DFT results

crystal & case & theory & remark & relative weight of the soft mode in the phonon part of the permittivity (E ∥ a) & ratio of the soft-mode dielectric strength to the ionic permittivity along b \\
\hline
RP-phase Ba$_{3}$Ti$_{2}$O$_{7}$ & (001) film at -2% biaxial strain, space group I4/mmm, the ideal Ruddlesden-Popper cell's axes a ≤ b & r2SCAN+rVV10 & this method missed its lab check; r2SCAN+rVV10 missed a lab check of how strain shifts anatase's soft mode & 0.96 & 0.96 \\